Computed values

At the B3LYP-D4/C-PCM level, the first intermediate in the aqueous cleavage of the Zr-O bond of Zr(OH)3-OZr(OH)3 (a cluster model of ZrO2) by F⁻ (2 further explicit waters, etchant at 1 mol/L, a path on which the metal first binds the new group; at this point: with the bond whole and a new group other than water on the metal) shows a Zr-O distance (bond to the leaving group) of 2.023 Å, a Zr-F distance (new bond) of 2.010 Å and an angle between the new bond and the bond to the leaving group of 97 degrees.